Al2In3As2Sb3 (R3m, no. 160), under biaxial strain of -1% in the (0001) plane by GGA-PBE -> a 4.399 Å, unit-cell edge length c 54.85 Å, density ρ 4.951 g/cm^3, mean NN distance 2.658 Å, d_min(Al–first shell) 2.482 Å, longest center-to-vertex distance in the Al coordination polyhedron 2.693 Å